Simulation summary

Task: estimate the RPBE//r²SCAN+rVV10 result for the reaction O-Sn(NMe2)3* + NH2 → O-Sn(NMe2)2(NMeCH2)* + NH3 (hydrogen abstraction by a radical; following O-H* + Sn(NMe2)4 → O-Sn(NMe2)3* + HNMe2; the grafted Sn is bonded to one O of the surface) on silanol-terminated SiO$_{2}$(101) in the α-cristobalite structure, α$_{OH}$ = 4.9 OH/nm² (single silanols only) (1.63 nm² cell) (remark: not checked against measurements).
Answer: adsorption energy before reaction (negative if bound) -0.09 eV, reaction energy (from the separated reactants to the separated products) -0.89 eV, reaction energy (from the separated reactants to the adsorbed products, before desorption) -0.82 eV and desorption energy of the gaseous product -0.07 eV

Task: estimate the r²SCAN on r²SCAN+rVV10 geometries result for intact adsorbed 1,3-dimethylimidazol-2-ylidene on O-precovered Ru(0001) (0.25 ML, hcp sites, 2×2) (coverage 0.99 per nm²) (remark: a bond of the surface opens).
Answer: work function with the adsorbate 3.59 eV

Q: What does PBEsol + Landauer transport give for Sn at the Σ3 (112)[1-10] symmetric tilt grain boundary (coherent twin) in bcc Mo (substituting for Mo, 8.22 solute atoms per nm²) (remark: the same calculation in r2SCAN missed its lab check on pure metals' clean boundaries; the solute changed the boundary's structure; may not be converged)?
A: The specific resistance added to the clean boundary's is 0.501 fΩ m², the specific resistance is 1.15 fΩ m², the mean electron reflection probability is 58.8 % and the Landauer conductance per area is 0.5114 ×10¹⁵ S/m².

Q: What does ωB97M-V/SMD//B3LYP-D4 with no outer waters give for aqueous-phase [Ru(C$_{8}$H$_{5}$O$_{4}$)(OH)(H$_{2}$O)$_{4}$]+ (octahedral, doublet, ligand bound by 1 carboxyl O, protonated at carboxyl O; ligand, in any protonation state: phthalate)?
A: The HOMO energy is -9.217 eV, the LUMO energy (may be a diffuse state) is -0.589 eV, the continuum solvation energy is -359.5 kJ/mol and the dipole moment (about the center of mass) is 14.85 D.

Q: What does r²SCAN-D4/SMD//B3LYP-D4 give for Si-O bond breaking by acid hydrolysis (H$_{3}$O⁺, aqueous) in the Si(CH$_{3}$)$_{3}$-OSiH$_{3}$ cluster model of a low-dielectric-constant organosilicate (3 further explicit waters, etchant at 1 mol/L, direct path with no adduct) (remark: this method missed its lab check; probably too high, as the hydronium must stay beside the bond)?
A: The Gibbs energy of the reactant complex relative to the separated reactants (25 °C) is 34.1 kJ/mol, the Gibbs energy of the transition state relative to the separated reactants (Si-O forms, Si-O breaks and 2 H transfers, 25 °C) is 101.2 kJ/mol and the Gibbs energy of the product complex relative to the separated reactants (25 °C) is 44.8 kJ/mol.

Task: estimate the PBE0-D3(BJ)//ωB97X-D3(BJ) result for the gas-phase ion-pair formation e⁻ + TaCl4(NMe2) → TaCl4⁺ + NMe2⁻ + e⁻ (remark: not checked against measurements).
Answer: thermochemical threshold energy at 0 K 9.89 eV

Q: What does HSE06 give for the (O$_\text{i}$–Al$_\text{Ga}$) defect complex in monoclinic Ga$_{2}$O$_{3}$ (charge +1, spin 1/2, on the Ga site with 6 O at a mean 2.00 Å, about C1 symmetry, nucleus: O with 3 Ga at 1.84 to 1.94 Å, 2.61 Å from the atom with the most spin)?
A: The isotropic ¹⁷O hyperfine coupling a is -6.02 MHz, the axial ¹⁷O hyperfine coupling b (A∥ = a + 2b) is -3.84 MHz, the quadrupole coupling eQVzz/h of ¹⁷O is 5.69 MHz, the field-gradient asymmetry η is 0.40, the net spin on the atom (in its Voronoi cell) is 0.019 electrons and the net s spin on the atom (in its PAW sphere) is 0.001 electrons.

Q: What does rev-vdW-DF2 give for the band of the antisymmetric C-H stretch of CH3 bonded to Si (2 modes per cell) at the reacting site after the step SiH3CH3(g) → SiH2CH3* + H* (at two bonded surface atoms (bare Si and bare Si)) on otherwise H-passivated (110) surface of Si (1.3 nm² cell) (remark: the product may have lower forms)?
A: The harmonic wavenumber (intensity-weighted mean) is 3016 cm-1.

Task: estimate the HSE06 result for the (O$_\text{i}$–P$_\text{Ge}$) defect complex in zinc-blende SiGe (an ordered alloy, in its lowest form at each charge) (remark: a charge isn't stable at this strain; not checked against measurements).
Answer: change in formation energy at +2% biaxial strain in the (001) plane in the most favourable orientation (charge -1, Fermi level at the valence band top) -206 meV

Task: estimate the ωB97X-D3(BJ) result for gaseous Nb(OMe) (name: methoxoniobium).
Answer: zero-point energy 1.115 eV, lowest harmonic wavenumber 95 cm-1 and highest harmonic wavenumber 3107 cm-1

Q: What does PBEsol on HSE06 geometries give for Si on Al's site next to interstitial H in α-Al2O3 (space group R-3c) (charge -1, spin 1/2, about C3 symmetry, nucleus: Si with 1 H at 1.41 Å and 3 O at 1.80 Å, part of the defect and with the most spin)?
A: The net spin on the atom (in its Voronoi cell) is 0.516 electrons.

Q: What does HSE06 give for Ge$_\text{Te}$ in hexagonal MoTe$_{2}$ (with the pure elements as reservoirs) (remark: not checked against measurements)?
A: The formation energy with Fermi level in mid gap is 1.56 eV, the most stable charge with Fermi level in mid gap is 0.00 e and the formation energy with Fermi level at valence band top (charge 0) is 1.56 eV.

Q: What does r²SCAN ΔSCF give for a Zn atom (neighbours O at 1.95, 1.97, 1.98 and 2.03 Å; nearest metal Zn at 3.04 Å) in low-density amorphous InGaZnO$_{4}$ (4.75 g/cm³) (defect-free, quenched sample 3) (remark: not checked against measurements; a learned potential made the glass)?
A: The core-level Zn 2p binding-energy shift (relative to its element's mean in the defect-free film) is -0.04 eV.

Task: estimate the HSE06 (relaxed in HSE06) result for a single H$_{2}$ molecule in an interstitial position in amorphous 1:1 In-Zn oxide (mean over sites beside voids) (remark: a learned potential made the glass; not checked against measurements).
Answer: lowest single-hop barrier (charge 0, from H2 to one H on metal and a hydroxyl) 0.42 eV and lowest single-hop barrier (charge 0, H2 moves to another place) 1.09 eV

Q: What does one-shot HSE06 on r²SCAN+rVV10 orbitals and geometries give for a freestanding (112)-oriented tetragonal ZrO$_{2}$ (P42/nmc) thin film with a thickness of 8 cation layers (indexed on a 3.6 × 3.6 × 5.2 Å cell, in-plane lattice relaxed, with areas as cut, bare) (remark: not checked against measurements; the film left that phase as it relaxed, and what it became depends on the search; the k-mesh can miss a band edge)?
A: The ionisation energy (mean of both faces) is 7.67 eV, the electron affinity (mean of both faces) is 2.48 eV and the computed band gap (counting any surface states) is 5.19 eV.

Q: What does harmonic transition-state theory on RPBE//rev-vdW-DF2 give for the reaction SiCl* + H* → HCl* + Si* on Si-terminated tetragonal WSi2(112)?
A: The log10 of the forward rate constant in s⁻¹ (200 °C, per site at unit coverages) is -1.9, the log10 of the forward rate constant in s⁻¹ (300 °C, per site at unit coverages) is 0.9, the log10 of the forward rate constant in s⁻¹ (400 °C, per site at unit coverages) is 2.8 and the log10 of the backward rate constant in s⁻¹ (300 °C, per site at unit coverages) is 9.9.

Task: estimate the ωB97M-V/SMD//B3LYP-D4 with no outer waters result for aqueous-phase [Ru(C$_{6}$H$_{4}$N$_{3}$)(H$_{2}$O)$_{5}$]+ (octahedral, singlet, ligand bound by 1 ring N; ligand, in any protonation state: benzotriazole).
Answer: Wiberg bond order from Ru to the ligand's ring N 0.54, lowest Wiberg bond order from Ru to water 0.22 and highest Wiberg bond order from Ru to water 0.29

Task: estimate the r2SCAN result for D019 Al3Y(0001) with a flat, clean surface (primitive surface cell).
Answer: relaxation of the top interlayer spacing (negative if it contracts) -0.3 %

Task: estimate the r²SCAN+rVV10 result for the etch step (*Ge)2(*GeH)GeH + H2O(g) → (*Ge)2GeH(OH) + *GeH2 (H2O breaking the Ge-Ge dimer bond) on hydrogen-passivated Ge(100)-2×1 surface with one hydrogen atom on each dimer atom (1.28 nm² cell).
Answer: zero-point correction to the activation barrier (from the adsorbed state) -0.02 eV, zero-point correction to the transition-state energy (relative to the separated reactants) 0.04 eV, zero-point correction to the adsorption energy before reaction 0.06 eV and zero-point correction to the reaction energy (from the separated reactants to the product) -0.02 eV

Q: What does RPBE on rescaled rev-vdW-DF2 geometries give for W substituting for one Al atom at a depth of 4.1 Å in Al/Co-terminated CoAl(110) (remark: the same calculation in rev-vdW-DF2 missed its lab check on pure metals)?
A: The substitution energy (W taken from solid W, Al returned to solid Al) is 1.47 eV.

Task: estimate the r²SCAN+rVV10 on r²SCAN geometries result for a single Mo atom inserted into an organosilicate glass network (SiCOH) with a 2:3 ratio of methyl groups to Si atoms (charge 0, mean over cells) (remark: not checked against measurements; the glass is a bond-switching model; a saddle is unconfirmed; an electronic state is unsure).
Answer: barrier to migrate 10 Å from its lowest site 2.27 eV

Q: What does ωB97M-V//ωB97X-D3(BJ) give for gas-phase fragmentation of the HC$_{3}$N⁻ anion to H⁻ and neutral NCCC (parent molecule: cyanoacetylene) (remark: not checked against measurements)?
A: The dissociation energy at 0 K is 5.30 eV.

Task: estimate the r2SCAN result for O at the Σ7 (321)[-111] symmetric tilt grain boundary in bcc W (one solute atom per 0.94 nm²) (remark: not checked against measurements).
Answer: free-surface segregation energy from an interstitial site in bulk W (negative if bound) (solute at its most stable site on either fracture surface) -5.51 eV

Q: What does RPBE on rescaled r²SCAN geometries give for a self-supporting film (orientation (110), thickness 0.61 nm) of NiAl (space group Pm$\bar{3}$m) (3 atomic layers, with 8.6 N atoms/nm² adsorbed in an ordered layer on the top face, 300 K, current along [1-10]) (remark: not checked against measurements)?
A: The ballistic conductance per width is 3.83 G₀/nm, the ballistic conductance per cross-sectional area is 0.480 ×10¹⁵ S/m², the ratio to the bulk's ballistic conductance per area is 0.481, the ratio to the bulk's conductivity (at the same constant relaxation time) is 0.191 and the ratio to the clean film's ballistic conductance (along the same crystal direction) is 0.545.